First-principles data

TASK on r2SCAN+rVV10 geometries gives N_S-doped HfS$_{2}$ (P-3m1) at 2.08% site fraction, 6.2×10²⁰ N/cm³ (bulk layered structure, periodically repeated neutral impurities, r2SCAN+rVV10 lattice of the pure host, spin-orbit coupling not included) (remark: not checked against measurements) a number of free holes per dopant of 1.
r2SCAN predicts that Zn-doped GaAlAs$_{2}$ (P-4m2, 6.25% of Al sites substituted, 6.8×10²⁰ cm⁻³) (ordered alloy, periodic dopants in charge state q = 0, undoped lattice parameters from r2SCAN, w/o SOC) (remark: not checked against measurements) has a number of free holes per dopant of 1.
HSE06 on r2SCAN geometries predicts that F-43m AlAs with [Mg_Al] = 1.4×10²¹ cm⁻³ (6.25% of Al sites) (periodic neutral impurities, r2SCAN lattice of the undoped host, spin-orbit coupling neglected) (remark: not checked against measurements) has a number of free holes per dopant of 1 and a theoretical band gap of the undoped host of 2.085 eV.